* orthorhombic Be1 Ge1 N2 in Pna21, orthorhombic: r2SCAN average volume per atom 9.2 Å³ per atom